First-principles data

crystal	symmetry	case	theory	remark	result	experiment
Pd5Sn	C2/m, monoclinic	(110)-oriented surface, 10.8 Å slab	rev-vdW-DF2	doubtful: it includes the strain energy of another functional's geometry	surface energy 1.68 J/m2	-
Y2VAsO8	I-4m2	neutral Y vacancy (site 1 of 2), 36-atom cell	r2SCAN meta-GGA	-	net spin moment of the cell 3.001 μB; largest spin moment on one atom 0.435 μB	-
OsSi2	Cmce	-	r2SCAN meta-GGA	-	formation energy -0.48 eV/atom	formation enthalpy -24.6 kcal/mol (298 K)
Cs2NiBr5	I4mm, tetragonal	(100)-oriented surface, 18.8 Å slab	HLE16	-	net magnetic moment 0.13 μB/atom	-
WPt5Zn4	P4/mmm, tetragonal	(110)-oriented surface, 5.9 Å slab	HSE06 hybrid DFT	-	work function 4.76 eV	-
Ag2Al2Se3S	C2	-	WC	doubtful	hole mass (harmonic mean over directions) 0.465 m_e	-
In2AlAs2Sb	Cm, monoclinic	(010)-oriented surface, 10.8 Å slab	HSE06 hybrid DFT	-	calculated smallest direct gap 1.565 eV	-
Hf3Nb6Al5Hg	Pmc21	far pair	HSE06 hybrid DFT	-	density of states within about 0.4 eV of the Fermi level 0.567 states/eV per atom	-
YFe2Ge2	I4/mmm, tetragonal	aluminum dopant on an iron site, on 1 of 10 sublattice sites	HSE06 hybrid DFT	doubtful: it includes the strain energy of another functional's geometry	substitution energy -5.17 eV	-
potassium tribromide (KBr3)	R-3m, rhombohedral	(11-20)-oriented surface, 10.6 Å slab	DFT-LDA	-	electron affinity 4.47 eV	-
IrBi2	C2/m, monoclinic	(110)-oriented surface, 7.8 Å slab	vdW-DF	-	work function 4.26 eV	-
In3AlAs3Sb	Pm	-	GGA-PBEsol	-	calculated gap between filled and empty levels 0.000 eV	-
VNi2Al3	P4/mmm, tetragonal	-	MACE-MPA-0 (machine-learned potential)	-	formation energy -0.50 eV/atom	-
BaOsF6	R-3m, rhombohedral	(11-20)-oriented surface, 7.5 Å slab	HSE06 hybrid DFT	-	largest spin moment on one atom 1.216 μB	-
Cu3SbTe4	I-42m, tetragonal	(100)-oriented surface, 6.0 Å slab	r2SCAN meta-GGA	-	work function 5.13 eV	-
Nb2W	I4/mmm, tetragonal	(001)-oriented surface, 19.4 Å slab	r2SCAN meta-GGA	-	mean distance to the nearest neighbour 2.766 Å; distance between the film's outermost nuclei 17.79 Å; shortest distance between two atoms 2.716 Å	-
Ca2MgS3	Immm, orthorhombic	(100)-oriented surface, 11.6 Å slab	GGA-PBEsol	-	surface energy 1.00 J/m2	-
Sc4AuSeS2	P2/m, monoclinic	neutral selenium vacancy defect, 32-atom host supercell	r2SCAN+SOC	-	density of states within about 0.4 eV of the Fermi level 0.566 states/eV per atom	-
Mg6PtAg2	P-3m1	(10-11) surface, 14.7 Å film	r2SCAN meta-GGA	-	work function 3.39 eV	-
MgSnSi2O6	R3	sheet, 3 layers	rev-vdW-DF2	-	calculated band gap 2.22 eV	-
RhCuNi2Pd2	I4mm	-	GGA-PBEsol	-	density 10.96 g/cm³; mean distance to the nearest neighbour 2.570 Å; lattice constant a 3.754 Å; lattice constant c 21.36 Å; mean distance from Ni to its 12 nearest neighbours 2.606 Å; mean distance from Cu to its 12 nearest neighbours 2.617 Å	-
Ni4CuIn	F-43m, cubic	silver dopant on a nickel site, on 1 of 16 sublattice sites	MACE-MPA-0 (machine-learned potential)	not the ground state	substitution energy 0.97 eV	-
MgTiIrPt	I-4m2, tetragonal	(100)-oriented surface, 8.3 Å slab	r2SCAN meta-GGA	-	density of states within about 0.2 eV of the Fermi level 0.679 states/eV per atom	-
cubic BaFeO3	-	copper dopant on an iron site, on 1 of 7 sublattice sites	GGA-PBEsol	-	density of states within about 0.4 eV of the Fermi level 0.182 states/eV per atom; spin polarisation near the Fermi level -11.90 %; net spin moment of the cell 21 μB; largest spin moment on one atom 2.609 μB	-